{"compound": "O vacancy with added 2 H near the interface of SiO2 on the polar faces of 4H-SiC", "system": "2.6 Å into a-SiO2 from interface 1, SiO2/4H-SiC(0001) (Si face)", "method": "r²SCAN", "remark": "one site in one model; a metastable level in HSE06; includes a wider rearrangement of the stack; its rebonding leaves an atom further out short of a bond; the same calculation in HSE06 missed its lab check", "Et − Ev (+2/+1), 4H-SiC [eV]": 0.69, "Et − Ev (+1/0), 4H-SiC [eV]": 0.60}